Calculated properties

According to DFT (PBEsol), WGeSi (110) [I4mm, No. 107] (film thickness 11.5 Å) has a mean density of states in a window of roughly ±0.2 eV centred on E_F of 0.614 states/eV per atom.

At the DFT-LDA level, TiSi (100) [Cmmm, No. 65] (film thickness 3.6 Å) shows a mean density of states in a window of roughly ±0.2 eV centred on E_F of 1.459 states/eV per atom.

At the DFT (PBEsol) level, Cd2NF (11-20) [R-3m, No. 166] (film thickness 3.5 Å) shows a mean density of states in a window of roughly ±0.2 eV centred on E_F of 0.347 states/eV per atom.

At the DFT (r2SCAN) level, the (110) surface of LiNi2Sn [Fm-3m] (8.5 Å film) shows a mean density of states in a window of roughly ±0.2 eV centred on E_F of 0.522 states/eV per atom.

According to revPBE, B33 NiZr has a mean density of states in a window of roughly ±0.2 eV centred on E_F of 0.700 states/eV per atom and an average electron speed at the Fermi level of 3.039 10⁵ m/s.

At the DFT (PBE) level, ordered MnSi0.5Ge0.5 (100) [P21, No. 4] (film thickness 9.2 Å) shows a mean density of states in a window of roughly ±0.2 eV centred on E_F of 0.638 states/eV per atom, a spin polarisation in the vicinity of the Fermi level of -10.86 % and a max. atomic spin moment m_s of 2.785 Bohr magnetons.

At the DFT (PBEsol) level, Si2CGe [Cm, No. 8] shows a mean density of states in a window of roughly ±0.2 eV centred on E_F of 0.131 states/eV per atom.

At the DFT (PBEsol) level, Zr3CN2 [Immm, No. 71] shows a mean density of states in a window of roughly ±0.2 eV centred on E_F of 0.294 states/eV per atom.